Computed values

| Formula | Space group | System | Method | Result |
|---|---|---|---|---|
| CoNbO4 | C2/m | (100) facet, O termination above Nb, from the bulk band edges | hybrid DFT (HSE06) | electron affinity 7.3 eV |
| cubic Sn3Y | - | (110) facet, half a layer of Sn termination above YSn | DFT (r2SCAN) | outer atoms move out from slab middle (Sn) -0.05 Å |
| EuSnP | P4/nmm | - | r2SCAN+rVV10 | states at Fermi level with spin-orbit coupling 0.77 per eV per atom |
| C2N2S2Sr | C2/c | (111) facet, S termination above C, from the bulk band edges | hybrid DFT (HSE06) | electron affinity 2.1 eV |
| ordered SnTe0.5S1.5 | C2/m | antimony atom occupying a tin lattice site, 4g (0, 0.25, 0) | r2SCAN+rVV10 with HSE06 band edges | transition level above valence band (+1/0) 0.41 eV; transition level below conduction band (+1/0) 0.65 eV; transition level above valence band (0/-1) 0.59 eV; transition level below conduction band (0/-1) 0.47 eV |
| Ni5Ga3 | Cmmm | (110) surface, ending in half a plane of NiGa over Ni | DFT (r2SCAN) | surface energy 1.8 J/m² |
| Y2ZnS4 | Pnma | N on S's site, site 4c at 0.41 0.25 0.27 | r2SCAN with HSE06 band edges | transition level above valence band (0/-1) 0.38 eV; transition level below conduction band (0/-1) 3.00 eV |
| Ag2Se2SnTe | Cmc21 | aluminum atom occupying a tin lattice site, defect formation energy minimized over growth conditions | r2SCAN+rVV10 with HSE06 band edges | formation energy with Fermi level at valence band top (charge 0) 0.76 eV; formation energy with Fermi level at valence band top (charge -1) 0.83 eV |